Simulation summary

We ran PET-MAD-S 1.6 (machine-learned potential) on 6H-SiC (P63mc) (started as P63mc (form 2)) and found that its total energy with respect to the R3m structure is -0.36 meV/atom.